Simulation summary

Formula  Space group  System  Functional  Result  expt.
rock-salt BaS  Fm-3m  +1.5% biaxial strain in the (111) plane, other dimensions held  PBE0  calculated energy gap 3.98 eV  unstrained BaS (Fm-3m): band gap 3.78 eV
half-Heusler NbFeSb  -  -  GW (G₀W₀@PBE)  calculated direct band gap 1.078 eV  -